IrSc₂Ge in P2₁/m by r²SCAN → average interband ε₂ between 800 and 2500 nm 24
Bi₂IrSc₅ in Pnma by r²SCAN → shortest Sc–Ir bond length 2.59 Å, shortest Sc–Bi bond length 3.00 Å
CuCs₂P in Cmcm by r²SCAN+rVV10 → shear modulus 6.5 GPa, Young modulus 17.9 GPa, Poisson's ratio 0.37, density ρ 4.70 g/cc, bulk modulus under hydrostatic loading 22.5 GPa, universal anisotropy factor AU 9.8
Gd2MoO6 in I-42m by r²SCAN → net magnetization 0.00 μB per atom
Sn₂Co₂Hf in Pmmn by r²SCAN → μ_0M_s 0.093 T, spin polarization at the Fermi level 28 %
Au₄PtPd₄ in I4/mmm by r²SCAN → average interband ε₂ between 800 and 2500 nm 37
RuCr₆Si in Pm3̄ by r²SCAN → optical absorption per unit volume of a small spherical particle in water between 400 and 700 nm 8.7 μm²/μm³, optical absorption per unit volume of a small spherical particle in water between 700 and 1350 nm 2.8 μm²/μm³
SnNb₂Hf in P4/mmm by r²SCAN → reflectivity at 450 nm 57 %, reflectivity at 550 nm 57 %, reflectivity at 633 nm 57 %, reflectivity at 650 nm 57 %